the reaction Al(CH3CH(CH2)CH3)(Cp)* → Al(Cp)* + CH3CH(CH2)CH3* on Al/Cu-terminated θ-CuAl2(101) by rev-vdW-DF2 (remark: this method puts whole depositions too far uphill) -> reaction energy for separately adsorbed reactants and products -0.20 eV
surface reaction SiH3Cl_ad → SiH2Cl_ad + H_ad on Si-terminated WSi2(112) (tetragonal phase) in the presence of 16.9 coadsorbed F per nm², 1.24 nm² surface supercell by rev-vdW-DF2 (remark: this method missed its lab check on clean surfaces' barriers; the layer has a lower arrangement that the search missed; the barrier may be too high, as the path starts above the reactants' lowest state; the surface itself rearranges; the layer rearranges into a higher form than its reference, and a lower one may exist; may include a further rebuilding of the surface) -> apparent activation energy relative to the gas-phase reactant 2.17 eV
beta-Si3N4, Ge-Ge pair (Ge_Si–Ge_Si), charge -2, atom: Ge with 3 N at 1.95 to 2.00 Å, part of the defect by r²SCAN ΔSCF (remark: such values missed their lab check) -> Ge 2p core-level shift with respect to Ge_Si in the 0 charge state -2.79 eV, Ge 2p BE shift due to initial-state effects, relative to the Ge-on-Si defect at q = 0 -2.67 eV, Ge 2p XPS shift due to final-state effects (referenced to germanium substituting for silicon in the 0 charge state) -0.12 eV
gas-phase silylation reaction InF3 + SiH2Cl2 → In(SiHCl2)F2 + HF by r²SCAN-D4//ωB97X-D3(BJ) (remark: not checked against measurements) -> enthalpy of the singlet transition state relative to the separated reactants at 298 K 69.4 kJ mol⁻¹
amorphous InZnO_x (In/Zn = 1/5), O atom (bonded to 4 Zn; 3.06 Å from the defect) at an O vacancy (charge +2; the missing O was bonded to 4 Zn; nearest metals Zn at 2.0 Å, Zn at 2.1 Å, Zn at 2.3 Å, Zn at 2.5 Å and Zn at 3.3 Å) by LAK on r²SCAN geometries (remark: such values missed their lab check; a learned potential made the glass; includes a lasting rearrangement of the glass) -> ¹⁷O quadrupolar coupling constant C_Q 1.70 MHz
α-cristobalite SiO2(101) surface with 4.9 single silanol groups per nm², band of the bend of OH bonded to Si (mixed with the motion of the slab's own bonds; the lower in wavenumber of 2 such; one mode per cell) at the reacting site after the step O-HfBr3* + NH3 → O-HfBr2(NH2)* + HBr (earlier: HfBr4 binds at O-H and loses Br as HBr), 1.6 nm² supercell by DFT (PBEsol) (remark: not checked against measurements; another conformer than in r2SCAN+rVV10; the product may have lower forms; less sure, as it couples to atoms that were held; rough, from few k-points) -> I_IR per cell (in-plane, x + y) 6.1 km/mol
CFO adsorbed on Ru(0001) precovered with 9.8 O per nm², 1.02 nm² cell by optB88-vdW//rev-vdW-DF2 (remark: the same calculation in rev-vdW-DF2 missed its lab check on clean surfaces) -> E_f (vs. H2O(g), CH4(g), HF(g), H2(g)) 1.92 eV
GaN, N-Sc pair (N_i–Sc_Ga), charge -1, C1 symmetry, local vibrational mode: the 2nd highest of 5 by HSE06 at r²SCAN's lattice (remark: the structure may be metastable in r2SCAN) -> harmonic wavenumber 828 cm-1
C on O's site with added H near the interface of amorphous Al2O3 on β-Ga2O3(-201), 0.8 Å on the β-Ga2O3 side of interface 1 by HSE06 hybrid DFT (remark: one site in one model; the passivant doesn't stay bonded at the defect; this method missed its lab check) -> Fermi-level position of the +1/-1 charge-state crossover above the β-Ga2O3 VBM 2.81 eV
β-Ga2O3 (C2/m), C on O's site next to S on O's site, charge +1, spin 1/2, on the O site with 3 Ga at a mean 1.91 Å and the O site with 3 Ga at a mean 1.91 Å, about C1 symmetry, nucleus: Ga with 5 O at 1.92 to 2.03 Å, 4.29 Å from the atom with the most spin by DD-PBE0 on HSE06 geometries (remark: this charge is never the stable one; the isotropic part lacks core polarization) -> ⁶⁹Ga isotropic hyperfine coupling 21.1 MHz, anisotropic part (A∥ − a_iso)/2 of the ⁶⁹Ga hyperfine interaction 3.28 MHz
a-In–Ga–Zn–O with cation ratio In:Ga:Zn = 2:3:1, Ga atom (bonded to 5 O; 3.25 Å from the defect) at an O vacancy with one H 2.1 Å away (charge -1; as H on metal; the missing O was bonded to 1 In and 2 Ga; the metals nearest to the vacant site are Ga at 1.6 Å, Ga at 1.6 Å, In at 2.3 Å, Ga at 3.5 Å and Ga at 3.8 Å) by HSE06 on r²SCAN geometries (remark: such values missed their lab check; a learned potential made the glass; metals trap two of the electrons, and in HSE06 such forms are almost never as stable as charge +1) -> C_Q(⁷¹Ga) 15.5 MHz
TaI5* dissociation to TaI4* + I* on the (110) face of Al-terminated Al3Ta carrying 3.6 CH3CH(CH2)CH3 per nm², 1.4 nm² surface supercell by RPBE//rev-vdW-DF2 (remark: the layer rearranges into a higher form than its reference, and a lower one may exist; it binds differently on the clean surface) -> ΔE_TS relative to the clean surface (gas-phase reference for both) 2.36 eV
hydroxylated α-Al2O3(0001) slab bearing 15.3 bridging OH per square nanometer of surface, band of the bend of OH bonded to two Al and Ti (mixed with the bend of OH bonded to two Al; the highest in wavenumber of 4 such; one mode per cell) at the reacting site after the step O-SiMe3* + TiCl4 → O-TiCl3* + SiMe3Cl (earlier: SiMe3(NMe2) binds at O-H and loses NMe2 as HNMe2), 1.4 nm² supercell by rev-vdW-DF2 (remark: such values missed their lab check in r2SCAN+rVV10; the product may have lower forms) -> harmonic wavenumber 1130 cm-1
4H-SiC (P63mc), Mg on Si's site next to interstitial C, 4H polytype, charge +1, Cs symmetry, local vibrational mode: the highest of 8, shared by the defect's Mg and C by r2SCAN meta-GGA -> proportion of the vibrational mode's kinetic energy localised on the carbon of the defect 0.45, fractional contribution to the mode kinetic energy from one C neighbor 1.52 Å from the defect's C 0.26, squared amplitude of the normalized mass-weighted eigenvector on a C atom 1.89 Å from the defect Mg 0.10, proportion of the vibrational mode's kinetic energy localised on the magnesium of the defect 0.10, polar angle θ of the displacement relative to c (defect C) 1 deg
rutile GeO2, Rh substitutional on Ge, charge +1, spin 1, about D2h symmetry, nucleus: Ge with 6 O at 1.85 to 1.90 Å, 3.47 Å from the atom with the most spin, mean of 4 alike by PBEsol on HSE06 geometries -> germanium-73 quadrupole coupling constant (QCC) 14.4 MHz, Voronoi spin population of the atom 0.001 electrons
uncovered (111) face of copper, C atom (bonded to 3 H and O; one of 3 alike) of intact adsorbed SiMe(OMe)3, coverage = 1.14/nm2 by r²SCAN ΔSCF on r²SCAN+rVV10 geometries (remark: its lab check passed, but had no case like this) -> C 1s core-level binding energy relative to E_F (calibrated against one experimental peak) 286.73 eV
atomic O adsorbed on Ir(211) precovered with 1.6 acac per nm², 1.82 nm² cell, acac: acetylacetonate by r²SCAN+rVV10//rev-vdW-DF2 (remark: the same calculation in rev-vdW-DF2 missed its lab check on clean surfaces; the layer has a lower arrangement that the search missed; the search may have missed a lower arrangement of the layer) -> formation energy referenced to gas-phase H2O and H2 -0.14 eV
H in-diffusion saddle point at the (111)-oriented Mo surface, 9.7 H nm⁻² adsorbed layer with 5 atoms per cell, most weakly bound atom, between its lowest-energy site at depth 0 to 2.15 Å and that at depth 2.15 to 4.3 Å, other atoms of the layer left on the surface by rev-vdW-DF2 -> frequency ν of the softer of the two H vibrations perpendicular to the diffusion path, host held fixed 1263 cm-1, frequency ν of the stiffer of the two H vibrations perpendicular to the diffusion path, host held fixed 2055 cm-1
TaCl5 adsorbed on bare AlN(10-10), coverage 1.08 per nm², reacted: split into TaCl4 (on Al and N) and Cl (on Al), 1 Ta-Cl bond opened by RPBE-D3//r²SCAN+rVV10 (remark: not checked against measurements; other products may be lower) -> adsorption energy of the reacted state relative to the gas-phase molecule (negative if exothermic) -5.57 eV
fluorinated monoclinic HfO2(-111) surface (18.3 F/nm²), surface Hf atom (bonded to 3 O and 4 F, and to S of the adsorbate; 2.1 Å below the adsorbate-free surface's top heavy atom) beside intact adsorbed H2S, coverage = 0.76/nm2 by HSE06 ΔSCF on r²SCAN+rVV10 geometries (remark: its lab check passed, but had no case like this; the surface is metastable, as it has a lower form; a bond of the surface opens; less sure for a transition metal in a compound) -> Hf 4f7/2 binding energy shift relative to the substrate peak 0.98 eV
amorphous InZnO_x (In/Zn = 1/2), O atom (of a hydroxyl; neighbours Zn at 2.00 Å (which has 4 O), In at 2.17 Å (6 O), In at 2.24 Å (6 O); H at 1.020 Å; 1.02 Å from the defect) at interstitial H (charge +1; as a hydroxyl; nearest metals Zn at 2.3 Å, Zn at 2.4 Å, In at 2.4 Å, Zn at 2.4 Å and In at 2.8 Å), spectrum broadened by 1 eV, photon energies calibrated using the experimental ZnO peak by r²SCAN with a full core hole (remark: such values missed their lab check; a learned potential made the glass) -> E_onset (O K-edge, σ = 0.25 Mb) 533.31 eV, O K-edge XAS centroid (528–548 eV) 539.55 eV, O K-edge NEXAFS peak position (1st of 2) 535.0 eV, photon energy of O K-edge absorption peak 2 of 2 539.8 eV
Ge dangling bond (backed by two Si and one Ge) with N in place of the Ge near the interface of SiO2 on relaxed Si0.5Ge0.5(001), Si0.5Ge0.5 side of interface 1, d = 0.9 Å by HSE06 hybrid DFT (remark: one site in one model; this method missed its lab check) -> isotropic hyperfine coupling constant A_iso of the 73Ge nucleus with the most spin density, charge state -1 -268.3 MHz
intermediate of the gas-phase silylation Rh(MeCp)(chd) + SiH4 → Rh(SiH3)(chd) + MeCpH, singlet, whose only reacting bonds are the old Rh-C and the new Rh-Si, off the path; MeCpH: 1-methylcyclopentadiene, chd: 1,3-cyclohexadiene by PBE0-D3(BJ)//ωB97X-D3(BJ) (remark: not checked against measurements) -> enthalpy minus the summed enthalpies of the isolated reactants, all at 298 K -21.0 kJ mol⁻¹
hydroxylated monoclinic ZrO2(-111), with 4.5 bridging OH per nm², surface Zr atom (bonded to 6 O, and to Cl of the adsorbate; 1.6 Å below the adsorbate-free surface's top heavy atom) beside the adsorbed product of the step O-H* + TaCl5 → O-TaCl4* + HCl, coverage 0.75 per nm² by r²SCAN ΔSCF on r²SCAN+rVV10 geometries (remark: its lab check passed, but had no case like this; its calibration, in a metal, may not carry over; the product may have lower forms; less sure for a transition metal in a compound) -> Zr 3d5/2 binding energy (referenced to the vacuum level of the adsorbate-free surface, calibrated to one measured line) 185.90 eV
interstitial Ge in amorphous La2O3, total charge +3, E_F halfway between the band edges, sample mean over cells with the metal at each cell's lowest-energy site by PBEsol on r²SCAN geometries (remark: not checked against measurements; a learned potential made the glass; an electronic state is unsure; the glass settled further in some cells; this method may prefer other sites) -> solution energy with bulk germanium as the reference state 0.40 eV, solution energy relative to a free germanium atom -3.75 eV
carbon-doped cubic BN (space group F-43m), 3.12% B-site substitution, 2.7×10²¹ cm⁻³, neutral impurities periodically arranged on sites of 3m symmetry, undoped crystal's r2SCAN cell dimensions, no spin-orbit interaction by HSE06 on r²SCAN geometries (remark: not checked against measurements) -> CBM energy of the doped crystal relative to the pristine CBM, after alignment at the host cores 0.021 eV, retained spectral weight at the conduction band minimum (CBM) 90 %, C character of the CBM 6.1 %, minority-spin CBM minus majority-spin CBM -0.252 eV
non-crystalline Si4O5N2, reaction Si-O + HCl → Si-Cl + H-O of one molecule with one Si-O bond, one site selected for a low-lying transition state and product, d(Si–O) = 1.64 Å, ∠Si–O–Si = 94°, attacked Si with 3 O and 1 N neighbors, leaving O with 2 Si by r²SCAN on r²SCAN+rVV10 geometries (remark: the same calculation in r2SCAN+rVV10 missed its lab check on reaction energies; a learned potential made the glass) -> overall reaction energy from the free gas molecule and guest-free glass to the product (negative if downhill) -0.24 eV
amorphous In-Ga-Zn oxide (In:Ga:Zn = 1:4:1), Ga atom (bonded to 4 O; 3.20 Å from the defect) at interstitial H (charge -1; as a hydroxyl; nearest metals Ga at 2.3 Å, Ga at 2.4 Å, Ga at 2.6 Å, Ga at 2.7 Å and Ga at 2.8 Å) by LAK on r²SCAN geometries (remark: such values missed their lab check; a learned potential made the glass; metals trap two of the electrons, and in HSE06 such forms are almost never as stable as charge +1; includes a lasting rearrangement of the glass) -> C_Q(⁷¹Ga) 20.4 MHz
reaction Cu(acac)2(g) → Cu(s) + 9/2 C(s) + 2 CO2(g) + 7/2 CH4(g), acac: acetylacetonate by optB88-vdW//rev-vdW-DF2 (remark: this method missed its lab check, putting depositions too far uphill) -> reaction energy (electronic) -3.44 eV, reaction Gibbs energy at 200 °C with all gaseous species at partial pressures of 1 bar -6.40 eV, reaction Gibbs energy at 300 °C with all gaseous species at partial pressures of 1 bar -6.96 eV, reaction Gibbs energy at 400 °C with all gaseous species at partial pressures of 1 bar -7.50 eV
cubic Sc2O3, N substitutional on O, net magnetization 1 μB (q = 0), 0 μB (q = -1) by r2SCAN meta-GGA (remark: such barriers missed their lab check, and real ones can be far lower) -> height of the crossing point above the initial-state minimum in the configuration coordinate diagram, electron capture at q = 0 0.83 eV, Marcus barrier height for electron trapping at the defect with charge 0 0.91 eV, Marcus barrier for valence-band hole capture by the -1 charge state 0.04 eV
surface step Al(CH3)2Cl* → Al(CH3)Cl* + CH3* on Al-terminated ZrAl3(110) with the D0₂₃ structure by harmonic transition-state theory on RPBE//rev-vdW-DF2 (remark: no saddle, as the path falls straight to the products) -> lg(k_fwd/s⁻¹) at 200 °C 13.0, lg(k_fwd/s⁻¹) at 300 °C 13.1, lg(k_fwd/s⁻¹) at 400 °C 13.1, log10 of the reverse rate constant in s⁻¹ at 300 °C, per site at unit coverages 10.2, log10 of the probability of reaction per surface impingement from the gas at 300 °C -0.3
H adsorbed on clean Nb(110), coverage 1.1 nm⁻², reaction H(g) → H(surface), surface unit cell of 0.92 nm² by r²SCAN+rVV10 (remark: this method missed its lab check) -> average reaction energy from zero to this coverage -3.41 eV